Crystal	Symmetry	System	Method	Result
AgInSTe	Cc	(010) surface, 13.0 Å film	r2SCAN meta-GGA	electron affinity 4.39 eV
SrNaBO3	P2_1/c	Cd-on-Na substitution (Cd(Na)), 1 in 8	DD-r2SCANH	calculated widest gap near the Fermi level 3.395 eV; calculated gap between filled and empty levels 2.960 eV; net spin moment of the cell 1 μB; largest spin moment on one atom 0.205 μB